DFT (r2SCAN) run on trigonal Co5Ni2Ge4 (P3m1, no. 156), Ga_{Co} (next to 7 Co, 6 Ge and 1 Ni), sublattice concentration 1/15 finished: substitutional energy = 0.23 eV
DFT-PBEsol run on cubic TiMo2Al (F-43m, no. 216), Ni_{Al}, sublattice concentration 1/16 (remark: doubtful) finished: substitutional energy = -0.24 eV
DFT-PBEsol run on pyrite-type MgO2, Pb_{Mg}, sublattice concentration 1/16 finished: substitutional energy = 4.92 eV
DFT (r2SCAN) run on rhombohedral LiScC2O6 (R-3, no. 148), B_{C}, sublattice concentration 1/8 finished: substitutional energy = -0.53 eV